First-principles data

With rSCAN, we obtain for cubic CoSSb (P2_13) a computed widest gap near the Fermi level of 0.837 eV and a computed gap between filled and empty levels of 0.837 eV. Experimentally, CoSSb (pararammelsbergite type, Pbca) has a band gap of 0.5 eV (thermal gap, from data above 600 K, resistivity vs temperature). With DFT (LDA), we obtain for the (001) surface of rutile GeO2 (slab thickness = 5.8 Å) an ionization energy of 8.32 eV. Calculations on orthorhombic Mn2OS3 (Pmn2_1) with DFT-PBEsol (remark: not the ground state) yield a density of 4.032 g/cm³, a mean distance to the nearest neighbour of 2.083 Å, a lattice constant a of 3.122 Å, a lattice constant b of 9.964 Å, a lattice constant c of 5.881 Å and a mean distance from O to its 3 nearest neighbours of 1.941 Å. With PET-MAD-S 1.6 (machine-learned potential), we obtain for the (100) surface of Ru2Cu3Al5 (C2/m) (12.1 Å film) a surface energy of 2.30 J/m².